Calculated properties

LaYGe2 (No. 38) was studied in GGA-PBEsol, where its resistivity ρ at 300 K equals 50 μΩ·cm.

Within HSE, VPtGe (No. 11) (biaxial ε_∥ = +3%, (100) plane) is found to have an average DOS within approximately ±0.2 eV of the Fermi level of 0.369 states/eV per atom, an E_strained − E_unstrained of 21.49 meV per atom and a half-trace of the in-plane stress tensor (compression negative) of 7.455 GPa.